Calculated properties

Within r²SCAN, ZnZrO3 (R-3c, #167) is found to have a shear modulus of 81.5 GPa, an elastic modulus of 215 GPa, a transverse contraction ratio of 0.32, a D_calc of 5.65 g/cc, a bulk modulus of 187 GPa and a universal anisotropy index (5G_V/G_R + K_V/K_R − 6) of 0.22.
Sc6PdGa2 (Immm, #71) was studied in r²SCAN, where its net magnetic moment μ equals 0.05 Bohr magnetons per atom.
Within r²SCAN+rVV10, Cs3Ca2SnCl9 (P-3m1, #164) is found to have an ab-plane effective electron mass of 0.72 mₑ and an electron effective mass along c of 2.9 mₑ.
AlH3 (Pnnm, #58) was studied in r²SCAN shifted to the HSE06 gap, where its n_a(589 nm) equals 1.92, its refractive index n_b at 589 nm equals 1.91 and its refractive index at 589 nm for light polarized along c equals 1.97.